Mn2 O7 P2 (P2<sub>1</sub>/c) by SCAN → total magnetic moment per atom 0.91 Bohr magnetons per atom
Ca6 O2 Si1 Sn1 (P4/mmm), P4/mmm ordered phase, 33% dissimilar pairs by PET-OMat-S (machine-learned potential) → relative energy vs. Fm-3m ordering -4.105 meV per atom
Pd3Co5 (Pmm2) by BEEF-vdW → calculated VBM–CBM gap 0.00 eV
Ba1 S5 Sr4 (I4/m) by TPSSh → calculated minimum vertical band gap 3.273 eV
Cu1 Nb2 (P6<sub>3</sub>/mmc), at 20 GPa by SCAN → DOS within ~0.2 eV of E<sub>F</sub> 0.787 states/eV per atom
Ga1 La3 (P4/mmm) by LDA → formation energy -0.27 eV/atom
C22H15Cl2O6P (P1) by SevenNet-0+D3(BJ) (machine-learned potential) → formation energy -0.33 eV/atom
Co5Cu3 (R-3m), +2.25% biaxial strain in the (0001) plane by BEEF-vdW → total magnetic moment per atom 1.03 Bohr magnetons per atom